DFT results

We ran PBEsol on HSE06 geometries on Ga on Hf's site next to a vacancy of O in HfZrO4 in Pc (polar orthorhombic phase, Hf and Zr in alternate (001) planes, charge +2, spin 1/2, on the O site with 2 Hf and 1 Zr at a mean 2.11 Å, about C1 symmetry, nucleus: Hf with 7 O at 2.01 to 2.41 Å, 2.41 Å from the atom with the most spin) and found that its net spin on the atom (in its Voronoi cell) is -0.007 electrons. When vanadium (V, which isn't a vacancy) on Ga's site in beta-Ga2O3 in C2/m (charge +1, spin 1/2, on the Ga site with 6 O at a mean 2.00 Å, about Cs symmetry, nucleus: Ga with 4 O at 1.82 to 1.87 Å, 3.32 Å from the atom with the most spin, mean of 2 alike) is calculated with PBEsol on HSE06 geometries (remark: the isotropic part lacks core polarization), the isotropic ⁶⁹Ga hyperfine coupling a is 74.5 MHz and the axial ⁶⁹Ga hyperfine coupling b (A∥ = a + 2b) is 2.63 MHz. When the reaction N(surface) + 3/2 F2(g) → 3 F(surface) + 1/2 N2(g) on AlN(0001) at 3 F per 4 top-layer Al, in which 6.0 N atoms per nm² have each been replaced by 3 F (1.00 nm² slab cell) is calculated with HSE06//r2SCAN+rVV10 (remark: not checked against measurements; a rebuilt layer, which a real surface needn't reach; the polar slab has an unscreened field), the mean reaction energy (from zero up to this coverage) is -11.50 eV. When an AbA–BcB–CaC–BcB–CaC-stacked 5-layer WSe2 slab (site letters run upward through the stack, cations lowercase and anions uppercase) is calculated with optB86b-vdW (remark: not checked against measurements; sensitive to the choice of valence shells), the interlayer binding energy (per interface) is 24.83 meV/Å². We ran DFT (r2SCAN) on Zn at the (114)[1-10] Σ9 STGB of fcc Ir (0.8 at/nm² of solute) (remark: this method missed its lab check; a lower structure may exist) and found that its segregation energy from its most stable site in bulk Ir (negative if bound) (most stable site) is -0.48 eV. When RuCp2 adsorbed on bare Cu(100) (non-dissociative adsorption, θ = 0.99 nm⁻²) is calculated with r2SCAN+rVV10 (remark: partly dissociated, with a bond stretched by over 18%), the net Bader charge on the adsorbate is -0.39 e and the work function change on adsorption is -1.21 eV. We ran hybrid DFT (HSE06) on a Zr–La defect pair (Zr_{Hf}–La_{Hf}) in monoclinic hafnium dioxide (charge 0, spin 1/2, about C1 symmetry, nucleus: Hf with 7 O at 2.02 to 2.46 Å, 2.04 Å from the atom with the most spin) (remark: the isotropic part lacks core polarization) and found that its principal ¹⁷⁷Hf hyperfine value (smallest in size) is -21.2 MHz, its principal ¹⁷⁷Hf hyperfine value (middle in size) is -22.2 MHz and its principal ¹⁷⁷Hf hyperfine value (largest in size) is -24.6 MHz. We ran DFT (r2SCAN) on a vacancy–N defect pair (V_{O}–N_{O}) in rhombohedral lanthanum aluminum oxide in #167 (q = +1) (remark: such values missed their lab check, which had only other elements) and found that its initial-state Al 2p binding-energy shift from the perfect crystal (one atom 1.5 Å from the defect's centre) is -0.26 eV, its initial-state La 3d binding-energy shift from the perfect crystal (one atom 2.3 Å from the defect's centre, the lower in value of 2 sorts there) is -0.22 eV, its initial-state La 3d binding-energy shift from the perfect crystal (one atom 2.3 Å from the defect's centre, the higher in value of 2 sorts there) is 0.01 eV, its initial-state Al 2p binding-energy shift from the perfect crystal (one atom 3.0 Å from the defect's centre) is -0.13 eV, its initial-state Al 2p binding-energy shift from the perfect crystal (one atom 3.1 Å from the defect's centre) is 0.22 eV and its initial-state La 3d binding-energy shift from the perfect crystal (one atom 3.5 Å from the defect's centre) is 0.10 eV.